DFT results

With r²SCAN, we obtain for VTi3 in #225 a net magnetization of 1.41 μ_B/atom.
Calculations on Co4Ni2Al3In3 in I4/mmm with LDA yield a net magnetization of 0.11 μ_B/atom.